Simulation summary

- gallium(III) oxide [R3m], (0001)-plane biaxial strain: -1.5%, cell clamped out of plane: DFT-r2SCAN strain energy Es 9.139 meV atom⁻¹, ⟨σ∥⟩ (tension positive) -9.333 GPa
- Ag2CdGeSe3Te [Cm], (010) biaxial strain, ε = +0.8%: DFT-PBEsol strain energy Es 0.811 meV atom⁻¹, ⟨σ∥⟩ (tension positive) 0.602 GPa
- tetragonal scheelite BVO, (110) biaxial strain, ε = -1.5%: DFT-r2SCAN strain energy Es 3.937 meV atom⁻¹, ⟨σ∥⟩ (tension positive) -3.339 GPa
- tetragonal PTO, [100] axis strained uniaxially by -2.4%: AM05 strain energy Es 3.168 meV atom⁻¹, stress along the uniaxial loading direction (positive for tension) -2.696 GPa
- Li2PbGeS4 [I-42m], -2.4% uniaxial strain along [001]: DFT (LDA) strain energy Es 1.766 meV atom⁻¹, stress along the uniaxial loading direction (positive for tension) -1.221 GPa
- Pb2Sn2S3Se [R-3m], [0001] axis strained uniaxially by -3%: DFT-r2SCAN strain energy Es 3.950 meV atom⁻¹, stress along the uniaxial loading direction (positive for tension) -1.560 GPa
- BaNiF6 [R-3m], +1% uniaxial strain along [1-100]: DFT-PBEsol strain energy Es 0.236 meV atom⁻¹, stress along the uniaxial loading direction (positive for tension) 0.543 GPa
- rubidium lanthanum tin bromide RbLaSnBr6 [P312], (11-20)-plane biaxial strain: +2%, cell clamped out of plane: DFT-PBEsol strain energy Es 2.069 meV atom⁻¹, ⟨σ∥⟩ (tension positive) 0.388 GPa
- In5P3AsSb [Cm], (001) biaxial strain, ε = +1.5%: GFN1-xTB (tight binding) strain energy Es 2.704 meV atom⁻¹, ⟨σ∥⟩ (tension positive) 1.044 GPa
- InGa5P5Sb [P3m1], +2.4% biaxial strain in the (0001) plane: GFN1-xTB (tight binding) strain energy Es 11.65 meV atom⁻¹, ⟨σ∥⟩ (tension positive) 3.098 GPa
- ZnAl2Se4 [I-42m], -2% biaxial strain in the (110) plane: PET-MAD-S 1.6+D3(BJ) (machine-learned potential) strain energy Es 6.732 meV atom⁻¹, ⟨σ∥⟩ (tension positive) -2.403 GPa
- tetradymite-type Bi2Te2Se [R-3m], [1-100] axis strained uniaxially by -3%: PET-OMat-S+D3(BJ) (machine-learned potential) strain energy Es 3.807 meV atom⁻¹, stress along the uniaxial loading direction (positive for tension) -1.199 GPa
- Sr2CuInO3S [P4/nmm], (001) biaxial strain, ε = +1.6%: LDA+U strain energy Es 4.753 meV atom⁻¹, ⟨σ∥⟩ (tension positive) 2.983 GPa
- rutile titanium dioxide [P42/mnm], under +3.6% shear between [110] and [001]: DFT-r2SCAN strain energy Es 5.389 meV atom⁻¹, stress in shear 4.610 GPa
- Ge3Si [Pmma], (010) biaxial strain, ε = +3%: vdW-DF3-opt2 strain energy Es 17.43 meV atom⁻¹, ⟨σ∥⟩ (tension positive) 3.991 GPa
- TiNbNi2Zn2 intermetallic [P-3m1], [1-100] axis strained uniaxially by -1%: PET-OMat-S (machine-learned potential) strain energy Es 0.850 meV atom⁻¹, stress along the uniaxial loading direction (positive for tension) -2.010 GPa
- Ba2MgS2Br2 [I4/mmm], (100) biaxial strain, ε = -2%: DFT-PBEsol strain energy Es 6.244 meV atom⁻¹, ⟨σ∥⟩ (tension positive) -1.846 GPa
- Zr3TiO8 [P-43m], -1.6% biaxial strain in the (001) plane: DFT-PBEsol strain energy Es 7.757 meV atom⁻¹, ⟨σ∥⟩ (tension positive) -7.418 GPa
- Zn2Y2Cu2As3P [Cm], (001) biaxial strain, ε = -1%: DFT-PBEsol strain energy Es 1.005 meV atom⁻¹, ⟨σ∥⟩ (tension positive) -0.916 GPa
- Ca2Al2Se5 [P-3m1], +1.5% biaxial strain in the (0001) plane, other dimensions held: MACE-MPA-0+D3(BJ) (machine-learned potential) strain energy Es 3.425 meV atom⁻¹, ⟨σ∥⟩ (tension positive) 1.371 GPa
- lithium vanadium fluoride LiVF6 [C2/m], [001] axis strained uniaxially by +1.2%: r²SCAN+D3(BJ) strain energy Es 0.178 meV atom⁻¹, stress along the uniaxial loading direction (positive for tension) 0.405 GPa
- Hg3ZnTe4 [Pm], -1.2% uniaxial strain along [100]: DFT-PBEsol strain energy Es 0.935 meV atom⁻¹, stress along the uniaxial loading direction (positive for tension) -0.760 GPa
- Cu2SiO3 [Cmc21], (100) biaxial strain, ε = -1.6%: PET-MAD-S 1.6+D3(BJ) (machine-learned potential) strain energy Es 2.308 meV atom⁻¹, ⟨σ∥⟩ (tension positive) -1.599 GPa
- orthorhombic lanthanum tantalate, (100) biaxial strain, ε = +1.5%: SG4 strain energy Es 3.518 meV atom⁻¹, ⟨σ∥⟩ (tension positive) 3.007 GPa
- TiMoCu intermetallic [P4/nmm], (100) biaxial strain, ε = +1.5%: PET-MAD-S 1.6 (machine-learned potential) strain energy Es 4.670 meV atom⁻¹, ⟨σ∥⟩ (tension positive) 3.447 GPa
- L21 NbRu2Al, [001] axis strained uniaxially by -0.8%: SevenNet-0 (machine-learned potential) strain energy Es 0.421 meV atom⁻¹, stress along the uniaxial loading direction (positive for tension) -1.137 GPa
- indium(III) oxide [R-3], under +2.25% shear between [11-20] and [1-100]: MACE-MPA-0+D3(BJ) (machine-learned potential) strain energy Es 1.561 meV atom⁻¹, stress in shear 1.613 GPa
- zirconium dioxide [Pca21], under +1.2% shear between [001] and [010]: BLYP strain energy Es 0.393 meV atom⁻¹, stress in shear 0.872 GPa
- Ga3AlP2Sb2 [R3m], uniaxial [11-20] strain of +2.4%, laterally clamped: DFT-r2SCAN strain energy Es 4.801 meV atom⁻¹, stress along the uniaxial loading direction (positive for tension) 2.622 GPa
- tantalum niobium sulfide TaNb5S6 [P-31m], (0001) biaxial strain, ε = +3%: DFT-HSE06 (remark: doubtful) strain energy Es 26.67 meV atom⁻¹
- cadmium cobalt phosphide CdCo2P2 [I4/mmm], (100) biaxial strain, ε = +1.5%: MACE-MPA-0 (machine-learned potential) strain energy Es 3.256 meV atom⁻¹, ⟨σ∥⟩ (tension positive) 2.543 GPa
- Mg2H2O3 [P-3m1], [11-20] axis strained uniaxially by -3%: PET-OMAD-S+D3(BJ) (machine-learned potential) strain energy Es 4.821 meV atom⁻¹, stress along the uniaxial loading direction (positive for tension) -6.426 GPa